{"formula": "intermetallic TaIr2Al", "sg": "P4/mmm, no. 123", "xc": "r2SCAN", "remark": "doubtful", "phonon contribution to the basal-plane electrical resistivity at room temperature [micro-ohm cm]": 8.781}
{"formula": "intermetallic Ti3W3Al2", "sg": "R32, no. 155", "xc": "PBEsol", "remark": "doubtful", "phonon contribution to the basal-plane electrical resistivity at room temperature [micro-ohm cm]": 161.8, "phonon contribution to the c-axis resistivity at room temperature [micro-ohm cm]": 173.4, "total EPC strength λ": 1.176, "electron MFP at room temperature [nm]": 1.031}